crystal & system & method & remark & initial-state O 1s binding-energy shift (relative to its element's mean in the defect-free film) [eV] & initial-state O 1s binding-energy shift (relative to the same atom without the defect) [eV] \\
\hline
amorphous mixed oxide of indium, gallium and zinc in the atomic proportions 1:4:1 & O atom (bonded to 2 In and 2 Ga; to 1 In and 2 Ga without the defect; 3.41 Å from the defect) at an O vacancy holding one H (charge -1; as H on metal; the missing O was bonded to 1 In, 2 Ga and 1 Zn; nearest metals Zn at 2.1 Å, In at 2.2 Å, Ga at 2.2 Å, Ga at 2.8 Å and Zn at 3.1 Å) & DFT-r2SCAN & not checked against measurements; a learned potential made the glass; it may ionize in a larger cell; metals trap two of the electrons, and in HSE06 such forms are almost never as stable as charge +1; without the cell's charged background, about 0.2 eV higher per unit of positive charge; with the core hole its sign may differ & -0.22 & 0.27 \\